solid solution of rhodium in copper at a temperature of 500 K | r2SCAN | ΔG_seg (bulk → GB): -0.129 eV | lowest site segregation energy ΔE_seg: -0.247 eV | change in crystal volume due to one solute atom: 2.98 Å3
orthorhombic ScAlN2(110) [wurtzite (10-10)]/trigonal aluminum arsenate (01-12) heterojunction | r2SCAN+rVV10 with HSE06 band edges | band offset VBM(ScAlN2) − VBM(AlAsO4): 3.56 eV | band offset CBM(ScAlN2) − CBM(AlAsO4): 1.53 eV